At the DFT-r2SCAN level, monoclinic β-Ga2O3 (C2/m) with 1.67% of the Ga atoms replaced by Sb (6.3×10²⁰ cm⁻³) (periodic array of neutral dopants, site beside 6 O, at the undoped r2SCAN lattice, site symmetry m) (remark: not checked against measurements; another form is close in energy, and other methods may prefer it) shows a lattice strain along a if the cell were freed of 0.342 %, a lattice strain along b if the cell were freed of 0.376 %, a lattice strain normal to a and b if the cell were freed of 0.204 %, a fractional lattice constant change divided by dopant number density of 4.85 Å3 and a calculated energy gap change attributable purely to doping-induced lattice strain of -0.073 eV. At the DFT-r2SCAN level, β-Ga2O3 (C2/m) with Al on 2.5% of the Ga sites (9.5×10²⁰ cm⁻³) (periodic array of neutral dopants, site beside 6 O, at the undoped r2SCAN lattice, site symmetry m) (remark: not checked against measurements; another form is close in energy, and other methods may prefer it) shows a lattice strain along a if the cell were freed of -0.120 %, a lattice strain along b if the cell were freed of -0.137 %, a lattice strain normal to a and b if the cell were freed of -0.089 %, a fractional lattice constant change divided by dopant number density of -1.21 Å3 and a calculated energy gap change attributable purely to doping-induced lattice strain of 0.027 eV. According to DFT-r2SCAN, heavily aluminum-doped β-Ga2O3 (C2/m) with dopants occupying 4.17% of the gallium sites (1.6×10²¹ atoms/cm³) (periodic array of neutral dopants, site beside 6 O, at the undoped r2SCAN lattice, site symmetry m) (remark: not checked against measurements; another form is close in energy, and other methods may prefer it) has a lattice strain along a if the cell were freed of -0.204 %, a lattice strain along b if the cell were freed of -0.226 %, a lattice strain normal to a and b if the cell were freed of -0.145 %, a fractional lattice constant change divided by dopant number density of -1.21 Å3 and a calculated energy gap change attributable purely to doping-induced lattice strain of 0.045 eV. At the DFT-r2SCAN level, β-Ga2O3 (C2/m) with Ge on 4.17% of the Ga sites (1.6×10²¹ cm⁻³) (periodic array of neutral dopants, site beside 4 O, at the undoped r2SCAN lattice, site symmetry m) (remark: not checked against measurements; another form is close in energy, and other methods may prefer it) shows a lattice strain along a if the cell were freed of 0.453 %, a lattice strain along b if the cell were freed of 0.166 %, a lattice strain normal to a and b if the cell were freed of 0.239 %, a fractional lattice constant change divided by dopant number density of 1.80 Å3 and a calculated energy gap change attributable purely to doping-induced lattice strain of -0.069 eV. At the DFT-r2SCAN level, β-Ga2O3 (C2/m) with F on 1.67% of the O sites (9.5×10²⁰ cm⁻³) (periodic array of neutral dopants, site beside 3 Ga (1 of them tetrahedral), at the undoped r2SCAN lattice, site symmetry m) (remark: not checked against measurements; another form is close in energy, and other methods may prefer it) shows a lattice strain along a if the cell were freed of 0.171 %, a lattice strain along b if the cell were freed of 0.272 %, a lattice strain normal to a and b if the cell were freed of 0.290 %, a fractional lattice constant change divided by dopant number density of 2.57 Å3 and a calculated energy gap change attributable purely to doping-induced lattice strain of -0.059 eV. At the DFT-r2SCAN level, heavily antimony-doped β-Ga2O3 (C2/m) with dopants occupying 4.17% of the gallium sites (1.6×10²¹ atoms/cm³) (periodic array of neutral dopants, site beside 6 O, at the undoped r2SCAN lattice, site symmetry m) (remark: not checked against measurements; another form is close in energy, and other methods may prefer it) shows a lattice strain along a if the cell were freed of 0.726 %, a lattice strain along b if the cell were freed of 0.988 %, a lattice strain normal to a and b if the cell were freed of 0.509 %, a fractional lattice constant change divided by dopant number density of 4.67 Å3 and a calculated energy gap change attributable purely to doping-induced lattice strain of -0.176 eV. At the DFT-r2SCAN level, heavily thallium-doped β-Ga2O3 (C2/m) with dopants occupying 8.33% of the gallium sites (3.2×10²¹ atoms/cm³) (periodic array of neutral dopants, site beside 6 O, at the undoped r2SCAN lattice, site symmetry m) (remark: not checked against measurements) shows a lattice strain along a if the cell were freed of 1.138 %, a lattice strain along b if the cell were freed of 1.733 %, a lattice strain normal to a and b if the cell were freed of 0.816 %, a fractional lattice constant change divided by dopant number density of 3.88 Å3 and a calculated energy gap change attributable purely to doping-induced lattice strain of -0.292 eV. At the DFT-r2SCAN level, heavily fluorine-doped β-Ga2O3 (C2/m) with dopants occupying 2.78% of the oxygen sites (1.6×10²¹ atoms/cm³) (periodic array of neutral dopants, site beside 3 Ga (1 of them tetrahedral), at the undoped r2SCAN lattice, site symmetry m) (remark: not checked against measurements; another form is close in energy, and other methods may prefer it) shows a lattice strain along a if the cell were freed of 0.325 %, a lattice strain along b if the cell were freed of 0.416 %, a lattice strain normal to a and b if the cell were freed of 0.460 %, a fractional lattice constant change divided by dopant number density of 2.52 Å3 and a calculated energy gap change attributable purely to doping-induced lattice strain of -0.096 eV.